| compound | symmetry | case | method | remark | result |
|---|---|---|---|---|---|
| the reaction SiH3CH3* → SiH2CH3* + H* on Si-terminated NiSi2(111) precovered with 15.6 Ni per nm² | - | 1.15 nm² cell | rev-vdW-DF2 | not checked against measurements | ΔE_rxn (species adsorbed separately) -0.09 eV |
| monoclinic hafnia | - | pair made of hafnium-site strontium and a copper interstitial defect, charge +2, spin 1/2, about C1 symmetry, nucleus: O with 1 O at 2.09 Å and 4 Hf at 2.15 to 2.45 Å, 2.09 Å from the atom with the most spin | r²SCAN on HSE06 geometries | in a test radical the isotropic part was over 25% off the all-electron value | a_iso(¹⁷O) -91.3 MHz; ¹⁷O anisotropic hfi parameter (A∥ − a)/2 -64.6 MHz |
| titanium nitride | Fm3̄m | ordered alloy with silicon at a site fraction x = 1/8 on the titanium sublattice, neutral Ti7SiN8 cell of symmetry Fm-3m, in tension along [100], other stresses relaxed | DFT (r2SCAN) | past the peak, where the crystal may have given way | bond distance r_Ti–N (bond with the largest elongation, ε_tensile = 14.1%) 2.896 Å |
| the reaction Al(CH3)2Cl* → Al(CH3)2* + Cl* on Al/Ni-terminated NiAl(110) precovered with 8.5 CO per nm² | - | 0.94 nm² cell | harmonic transition-state theory on optB88-vdW//rev-vdW-DF2 | the same calculation in rev-vdW-DF2 missed its lab check on clean surfaces' barriers; the saddle has no imaginary mode on a rigid slab; may be too fast, as any rise to the separated fragments isn't counted | log10(kf/s⁻¹) at 200 °C 9.4; log10(kf/s⁻¹) at 300 °C 10.1; log10(kf/s⁻¹) at 400 °C 10.5 |